We ran GGA-PBEsol on the (010) facet of monoclinic Hf2Se3 (space group P21/m, no. 11) (7.3 Å film) and found that its surface formation energy is 0.82 J m⁻². We ran HSE06 on a free-standing 2D crystal of HgGaTeI and found that its calculated widest gap in the density of states around EF is 2.395 eV and its calculated occupied-unoccupied gap is 2.395 eV. We ran HSE12 on the (001) surface of La2Au4Ag3 (space group Fmmm) (14.5 Å film) (remark: doubtful) and found that its average DOS within approximately ±0.2 eV of the Fermi level is 0.349 states/eV per atom. We ran HSE06 on Ag2TcI6 (space group R-3) (remark: doubtful: it includes the strain energy of another functional's geometry) and found that its heat of formation is -0.21 eV atom⁻¹. We ran HSE06 on hexagonal Mo4InGeC2 (space group P-6m2, no. 187) and found that its calculated E_gap is 0.00 eV. We ran HSE06 on monoclinic AgCuO2 (space group P21/c, no. 14) and found that its calculated E_gap is 0.98 eV. We ran GGA-PBEsol on the (010) facet of monoclinic WAlO4 (space group P21/c, no. 14) (9.0 Å film) and found that its work function is 4.68 eV. We ran r²SCAN on Co4Ni4Cu5Ru (space group Pm) (remark: doubtful) and found that its formation energy referenced to the R3m phases of Co2Ni2Cu3 and Co2Ni2Ru3 is 26.70 meV per atom. We ran MACE-MPA-0 (machine-learned potential) on monoclinic Y2CuAgSe4 (space group Pm, no. 6) and found that its formation energy referenced to the P3m1 phases of YCuSe2 and YAgSe2 is 9.231 meV per atom. When the (110) facet of zircon-type CeSiO4 (4.9 Å film) is calculated with MACE-MPA-0 (machine-learned potential), the surface formation energy is 0.86 J m⁻². We ran N12 on monoclinic HfTiSSe3 (space group Pm, no. 6) and found that its average DOS within approximately ±0.2 eV of the Fermi level is 0.160 states/eV per atom. When a slab cut parallel to the (001) plane of HfTaSi (about 7 Å thick (on the ordered crystal's own axes)) is calculated with GGA-PBEsol, the average DOS within approximately ±0.2 eV of the Fermi level is 0.594 states/eV per atom. We ran r2SCAN+SOC on the (11-20) facet of trigonal Y2C (space group P-3m1, no. 164) (7.1 Å film) and found that its average DOS within approximately ±0.2 eV of the Fermi level is 0.492 states/eV per atom. When the La_Nb defect in A15 Nb3Sn (1 in 24) is calculated with rMS-RPBEl (remark: doubtful: it includes the strain energy of another functional's geometry), the energy of substitution is 1.90 eV. When the (101) facet of tetragonal HfTa5Mo4 (space group P4/mmm, no. 123) (9.5 Å film) is calculated with r²SCAN, the average nearest-neighbor distance ⟨dNN⟩ is 2.682 Å, the height difference between the highest and lowest nuclei in the film is 8.621 Å and the minimum interatomic distance is 2.527 Å. When the (10-10) facet of hexagonal Nb2RhAl3 (space group P63/mmc, no. 194) (13.5 Å film) is calculated with MS0, the work function is 3.88 eV.